Simulation summary

H-terminated Si(001)-(2×1), band of the scissor of GeH2 bonded to two Si (one mode per cell) at the reacting site before the step H* + H* → H2(g) (with both atoms from the first of two neighbouring top atoms that aren't dimerised (SiH-H and GeH-H); each site atom also has an outer H), computational cell 2.4 nm² in area; rev-vdW-DF2; harmonic frequency: 814 cm-1
a-In-Ga-O (cation ratio In:Ga = 1:1), Ga atom (neighbours O at 1.84, 1.95, 1.97, 1.98 and 2.02 Å; nearest metal Ga at 2.82 Å; 2.48 Å from the defect) at an O vacancy (charge +2; the missing O was bonded to 1 In and 3 Ga; nearest metals In at 2.0 Å, Ga at 2.3 Å, Ga at 2.5 Å, Ga at 2.6 Å and Ga at 2.9 Å); r2SCAN ΔSCF (remark: not checked against measurements; a learned potential made the glass; without the cell's charged background, about 0.2 eV higher per unit of positive charge); Ga 2p chemical shift in binding energy, referenced to the average of all Ga sites in the defect-free film: 0.49 eV
α-cristobalite SiO₂(101) surface with 4.9 single silanol groups per nm², Al atom (bonded to 3 C, and to O of the surface) of intact adsorbed Al2Me6, areal coverage of 0.61 per square nanometer; PBEsol ΔSCF on r2SCAN+rVV10 geometries (remark: its lab check passed, but had no case like this; partly dissociated, with a bond stretched by over 18%; its calibration, in a metal, may not carry over); Al 2p3/2 binding energy (referenced to the vacuum level of the adsorbate-free surface, calibrated to one measured line): 78.33 eV
surface reaction NH₂N_ads → NHN_ads + H_ads on single-crystal Cu(111); r2SCAN+rVV10//rev-vdW-DF2 (remark: the same calculation in rev-vdW-DF2 missed its lab check); reaction barrier measured from the adsorbed reactant: 1.25 eV
amorphous In-Ga-Zn oxide (In:Ga:Zn = 4:2:3), O atom (bonded to 2 In and 2 Zn at 1.98 to 2.25 Å), defect-free, quenched sample 6; r2SCAN (remark: such values missed their lab check; a learned potential made the glass); oxygen-17 quadrupolar coupling C_Q: 2.47 MHz; electric field gradient asymmetry parameter: 0.30
gas-phase dissociation Se(SiMe3)Cl⁺ → Se(SiMe3) + Cl⁺; ωB97M-V//ωB97X-D3(BJ) (remark: not checked against measurements); energy of dissociation at 0 K: 7.28 eV
Sc at the Σ3 (111)[1-10] symmetric tilt grain boundary of bcc Mo, one impurity atom per 0.69 nm²; PBEsol (remark: only its sign in r2SCAN was checked against measurements); change in ideal work of separation per segregant atom, Rice-Wang thermodynamic model, segregant at its most favourable site on either fracture surface (negative if embrittling): -1.14 eV
loss of I⁻ from RuI₂(CO) on gas-phase electron attachment to leave neutral RuI(CO); ωB97M-V//ωB97X-D3(BJ) (remark: not checked against measurements; a ground state's spin is unsure); reaction threshold energy from thermochemistry at 0 K: -0.64 eV